First-principles data

crystal	space group	case	functional	remark	result
interstitial O at the Σ11 (113)[1-10] symmetric tilt grain boundary in fluorite CoSi2	-	solute coverage 2.13 atoms/nm²	PBEsol + Landauer transport	the same calculation in r2SCAN missed its lab check on pure metals' clean boundaries; may not be converged	solute-induced increase in specific grain boundary resistance 0.38 fΩ m²; resistance-area product 2.26 fΩ m²; average reflection probability R 64.6 %; Landauer conductance divided by cross-sectional area 0.2864 ×10¹⁵ S/m²
InGaZnO4 (amorphous, quench rate = 270 K/ps)	-	O atom (bonded to 2 Ga and 1 Zn; 2.94 Å from the defect) at interstitial H (charge -1; as a hydroxyl; nearest metals Ga at 2.3 Å, Ga at 2.6 Å, In at 2.9 Å, Ga at 2.9 Å and Zn at 3.0 Å)	LAK on r2SCAN geometries	such values missed their lab check; a learned potential made the glass; metals trap two of the electrons, and in HSE06 such forms are almost never as stable as charge +1; includes a lasting rearrangement of the glass	C_Q (e²qQ/h) of ¹⁷O -3.86 MHz
dissociation of adsorbed CH3C(CH3)N into adsorbed CH3C(CH2)N and H on Mo(111)	-	-	harmonic transition-state theory on r2SCAN+rVV10//rev-vdW-DF2	the same calculation in rev-vdW-DF2 missed its lab check on barriers	log10(kf/s⁻¹) at 200 °C 9.0; log10(kf/s⁻¹) at 300 °C 9.7; log10(kf/s⁻¹) at 400 °C 10.2; log10 of the reverse rate coefficient in s⁻¹ per surface site at 300 °C, for unit coverages of the reacting species 3.2
a-GaZnO (Ga:Zn = 1:1)	-	O atom (bonded to 2 Ga and 1 Zn; 3.58 Å from the defect) at an O vacancy (charge 0; the missing O was bonded to 2 Ga and 1 Zn; nearest metals Ga at 1.4 Å, Zn at 1.8 Å, Ga at 2.1 Å, Ga at 3.3 Å and Zn at 3.3 Å)	r²SCAN	such values missed their lab check; a learned potential made the glass	C_Q (e²qQ/h) of ¹⁷O 5.91 MHz; quadrupole asymmetry parameter η 0.36
NiSi (nickel silicide)	Pnma	Pt impurity, chemical potentials bounded by the elemental phases or spontaneous vacancy formation, competing compounds not considered	r²SCAN	this method missed its lab check; may not be converged with the cell's size; this route is in doubt	Ni-rich equilibrium activation enthalpy of diffusion via V_Si, with its most stable site as the zero of energy 2.31 eV; activation energy for Si-vacancy-mediated diffusion at equilibrium under Si-rich conditions, referenced to the most stable site 5.15 eV
amorphous Si3N4 with 4.3 NH2 and 4.3 NH per nm²	-	reaction [C2H3O2]* + MoCl5 → Cl* + [C2H3O2]MoCl4 at a full inhibitor layer of acetic acid (bound by AcOH + NH2* → C2H3O2* + NH3; 4.3 per nm²), 1.16 nm² cell	optB88-vdW//r2SCAN+rVV10	not checked against measurements; an unconfirmed saddle; its edge-sharing tetrahedra may be unusually reactive; one patch of a glass that a learned potential made; the slab has a lower form	ΔE‡ relative to the separated reactants 0.96 eV; activation barrier relative to the adsorbed state 1.85 eV
gaseous WO2Br⁻	-	singlet, anion of: bromodioxotungsten	PBE0-D3(BJ)//ωB97X-D3(BJ)	-	E(triplet) − E(singlet) 0.27 eV
wz-ZnO with a cation-site Sr concentration of 25%	-	0 GPa, Zn36Sr12O48 quasirandom supercell, single configuration, one polar domain	HSE06	not checked against measurements	elastic stiffness coefficient c11 (Voigt notation) 149 GPa; elastic stiffness coefficient c12 (Voigt notation) 90 GPa; elastic stiffness coefficient c13 (Voigt notation) 85 GPa; elastic stiffness coefficient c33 (Voigt notation) 147 GPa; elastic stiffness coefficient c44 (Voigt notation) 31 GPa
rutile-type TiO2 with 1 Zr substituted for Ti per 8 formula units	-	(110) film coherently strained to MoO2, space group Cm, axes of the ideal rutile cell with a ≤ b	PBEsol	the same calculation in r2SCAN+rVV10 missed its lab check; for one orientation of the dopants; the cell is polar, so this may be a frozen ferroelectric's response; r2SCAN+rVV10 missed a lab check of how strain shifts anatase's soft mode; undoped rutile TiO2 comes out much too soft	soft-mode frequency ωs in the a direction 160 cm-1; soft phonon frequency for polarization along b 160 cm-1; soft-mode frequency along the c axis 133 cm-1; relative weight of the soft mode in the phonon part of the permittivity (E ∥ a) 0.61; b-axis soft-mode contribution normalized to the b-axis ionic dielectric constant 0.61; soft-mode share of the c-axis lattice permittivity 0.11
Ti substituting for Co at the coincidence interface of Si-terminated CoSi2(111) with Ta-terminated WC-type TaN(0001)	-	substituting on the most open Co site, one solute atom per 0.86 nm², matched at 7:12 surface cells, rotated by 10.9°, TaN strained by -2.2% and -2.2%	r²SCAN	not checked against measurements; an idealized interface, with no sites tried inside the TaN	solute binding energy relative to a substitutional site in bulk CoSi2, negative if bound -0.67 eV
SiI3OCH(CH3)2* on Si-terminated TiSi2(021) (C49 phase, cell with a < c < b)	-	-	optB88-vdW//rev-vdW-DF2	the same calculation in rev-vdW-DF2 missed its lab check on binding energies	free energy of adsorption with harmonic vibrational contributions at 200 °C and 10 Pa 0.49 eV; free energy of adsorption with harmonic vibrational contributions at 300 °C and 10 Pa 0.77 eV; free energy of adsorption with harmonic vibrational contributions at 400 °C and 10 Pa 1.05 eV
amorphous SiO2 with 4.1 OH per 100 Å² of surface	-	reaction Mo(CO)6 → Mo(CO)5* + CO at a full inhibitor layer of methanesulfonic acid (bound by MeSO3H + OH* → CH3SO3* + H2O; 3.4 per nm²), less one molecule per cell,, 1.45 nm² supercell	HSE06-D3(BJ)//r2SCAN+rVV10	not checked against measurements; one patch of a glass that a learned potential made; the slab has a lower form	ΔE‡ relative to the separated reactants 0.49 eV; activation barrier relative to the adsorbed state 1.45 eV; transition-state energy difference between the inhibited and uninhibited surfaces (inhibited − uninhibited, each at its best site) 0.24 eV; adsorbed-product state energy with respect to the isolated reactants 0.44 eV; overall reaction energy, separated reactants to separated products 0.71 eV
the gas-phase dissociation SiMe2(NHMe) → SiMe(NHMe) + CH3	-	-	CCSD(T)//ωB97X-D3(BJ)	not checked against measurements	BDE(0 K) 1.96 eV
the reactant complex of the gas-phase abstraction Zn(C2H5)2 + Cl → Zn(C2H4)(C2H5) + HCl	-	doublet	ωB97M-V//ωB97X-D3(BJ)	not checked against measurements	ΔH_298 with respect to the isolated reactants -206.1 kJ/mol
SiCl2OH adsorbed on Mo/Si-terminated tetragonal MoSi2(110)	-	-	rev-vdW-DF2	some starts fell apart, so it may be short-lived	d_min(Si–Mo), adsorbate Si to surface Mo 2.50 Å; shortest bond from adsorbate Si to surface Si 2.74 Å; d_min(Cl–Mo), adsorbate Cl to surface Mo 2.64 Å; r(O–H) within the adsorbate 0.97 Å; r(O–Si) within the adsorbate 1.64 Å; max. Si-Cl bond length (adsorbate) 2.39 Å
adsorbate-free W(100)	-	one impact of a neutral 15 eV He atom, θ = 0° from the surface normal, impact parameter b = 0.53 Å (W, top layer) and 1.73 Å (W, depth 1.5 Å), T_slab = 0 K, depth = 0 at the topmost host atom, negative above	r2SCAN molecular dynamics	one trajectory, not a mean	total kinetic energy of the slab atoms after 72.1 fs 0.28 eV
D022 Ga3Hf	I4/mmm	monocrystalline with (001) top facet, current flow in the plane of that facet and normal to [100], zero surface specularity	r2SCAN + a Boltzmann size-effect model	not checked against measurements; its bulk resistivity comes from a calculation that missed its lab check	electrical resistivity at T = 295 K for a square cross-section interconnect line with 5 nm width 45.9 micro-ohm cm; electrical resistivity at T = 295 K for a square cross-section interconnect line with 10 nm width 28.2 micro-ohm cm; electrical resistivity at T = 295 K for a square cross-section interconnect line with 20 nm width 19.2 micro-ohm cm
amorphous oxide with a metal composition of In:Ga:Zn = 2:1:2	-	In atom (bonded to 4 O; to 5 O without the defect; 2.44 Å from the defect) at an O vacancy (charge +2; the missing O was bonded to 2 In, 1 Ga and 1 Zn; nearest metals Ga at 2.1 Å, Zn at 2.4 Å, In at 2.4 Å, In at 2.6 Å and Ga at 3.2 Å)	r²SCAN	such values missed their lab check, which had only other elements; a learned potential made the glass	quadrupole coupling constant C_Q of ¹¹⁵In -270 MHz; quadrupole asymmetry parameter η 0.51
AlMe3 adsorbed on bare monoclinic HfO2(001)	-	molecular adsorption, coverage 0.95 nm⁻²	ωB97M-V//r2SCAN+rVV10	not checked against measurements; counts from the monomer, though the vapour can be largely dimers; the surface is metastable, as it has a lower form; at best metastable, as a reacted form is lower in r2SCAN+rVV10	adsorption energy (negative if bound) -2.43 eV
gas-phase reaction Al(CH3CH(CH3)O)(CH3)2 + Si(NH2)(OSiH3)3 → Al(NHSi(OSiH3)3)(CH3CH(CH3)O)(CH3) + CH4	-	second reactant: a molecular model of an amino group on oxide; surface modeled: silicon oxynitride	ωB97X-D3(BJ)	the new group bends back onto the metal, which a surface may not allow	ΔSr(T = 298 K, P = 1 bar) -106.6 J/(mol K); ZPE contribution to the enthalpy of reaction 3.0 kJ/mol
Sr-Ag compound SrAg	Pnma	r²SCAN geometry, b < c < a setting	HSE06	-	resistivity–mean free path product for transport along a, constant-λ approximation 20.3 ×10⁻¹⁶ Ω m²; b-axis ρ₀λ figure of merit in the constant-mean-free-path approximation 16.8 ×10⁻¹⁶ Ω m²; product of bulk resistivity and electron mean free path for current along c, with constant mean free path 30.5 ×10⁻¹⁶ Ω m²; ρλ (constant λ, from direction-averaged σ) 21.2 ×10⁻¹⁶ Ω m²
bare Ru(0001)	-	ordered monolayer of the phosphonic acid C4H11O3P (R-PO(OH)2 → RPO3* + H2, R = butyl), 3.97 molecules per nm², 1 per cell	rev-vdW-DF2	this kind of calculation missed its lab check	molecular layer thickness, taken as the vertical distance from the uncoated surface's top atom to the layer's top atom, H not counted 6.8 Å
gaseous InMeCl⁻	-	singlet, anion of: chloro(methyl)indium	ωB97X-D3(BJ)	-	zero-point vibrational energy 0.934 eV; min. harmonic vib. freq. 70 cm-1; maximum harmonic wavenumber ν̃_max 3092 cm-1
polar orthorhombic ZrO2 (space group 29) with cation-site Yb at 18.8% and compensating O vacancies on 4.69% of the O sublattice	-	cell and ions relaxed to zero stress, single Zr26Yb6O61 SQS cell	HSE06	not checked against measurements; the polar phase is strongly distorted	bulk modulus (Voigt–Reuss–Hill average) 188 GPa; Hill average of the shear modulus, μH 83 GPa
amorphous oxide with a metal composition of In:Ga:Zn = 3:2:1	-	O atom (bonded to 3 In and 1 Ga; 3.03 Å from the defect) at interstitial H (charge -1; as a hydroxyl; nearest metals Ga at 2.4 Å, Zn at 2.6 Å, In at 2.7 Å, Ga at 2.8 Å and In at 2.9 Å)	LAK on r2SCAN geometries	such values missed their lab check; a learned potential made the glass; it may ionize in a larger cell; metals trap two of the electrons, and in HSE06 such forms are almost never as stable as charge +1	C_Q (e²qQ/h) of ¹⁷O -2.00 MHz
TiO2:La (rutile, 4 La_Ti + 2 V_O in 8 f.u.)	-	lowest arrangement found, stress-free, space group Cc	PBEsol	not checked against measurements; the rutile cell is probably only metastable; the rutile cell is partly reconstructed	min. optical phonon freq. at Γ (22 atoms/cell, no NAC) 70 cm-1; maximum optical phonon frequency at Γ (22-atom cell, LO–TO splitting neglected) 800 cm-1
the aqueous half-reaction [Mn(HO2)(H2O)5]²⁺ + e⁻ ⇌ [Mn(HO2)(H2O)5]⁺	-	ligand, in any protonation state: peroxide	r2SCAN-D4/SMD//B3LYP-D4 with no outer waters and a literature proton hydration energy	the same calculation in ωB97M-V/SMD missed its lab check; the method's mean absolute error on like measurements is 0.26 V; spin-contaminated	standard redox potential (vs. SHE) 0.39 V
the gas-phase dissociation SiH(OMe)2 → SiH(OMe) + OCH3	-	-	ωB97M-V//ωB97X-D3(BJ)	not checked against measurements	BDE(0 K) 3.14 eV
gas-phase reaction WH2Cp2 → WHCp2 + H	-	-	a collision-limit estimate on ωB97M(2)//PBE0-D3(BJ) with Lindemann falloff	not checked against measurements	log10 of the upper-bound first-order rate constant (s⁻¹) at 300 °C under 100 Pa of N2 -11.9
initially clean wurtzite ZnO (10-10) with 6.0 O per nm² replaced by Cl at 2 Cl per O	-	removal of one surface atom as ZnCl2(g), 1.34 nm² surface cell	rev-vdW-DF2//r2SCAN+rVV10	not checked against measurements; an upper bound	lowest-energy removal cost among the sites examined, any ligands taken off the surface 2.29 eV
ZrAl3-type InPd3	-	r²SCAN geometry	LAK + Boltzmann transport with a constant mean free path	the same calculation in r2SCAN missed its lab check	initial slope dρ_H/dB of the ordinary Hall resistivity for B ∥ a at 295 K (negative if electron-like) 11.5 ×10⁻¹⁰ m³/C; low-field ordinary Hall coeff. (295 K, B ∥ c, n-type negative) 2.10 ×10⁻¹⁰ m³/C; ordinary RH at 295 K (low-field limit, directional average, negative if electron-like) 8.37 ×10⁻¹⁰ m³/C
a-AlN	-	reaction Al-N + NH3 → Al-NH2 + H-N of one molecule with one Al-N bond, for one 1.84 Å Al–N linkage taken as typical, its attacked Al having 4 bonds to N and its outgoing N bridging 4 Al at 85°, 126° and 129° to the linkage	r2SCAN on r2SCAN+rVV10 geometries	not checked against measurements; a learned potential made the glass; other bonds change too; the search is unsure in glasses with a metal; includes a lasting rearrangement of the glass	initial-state energy (molecule next to the bond) referenced to the free gas and the bare glass 2.51 eV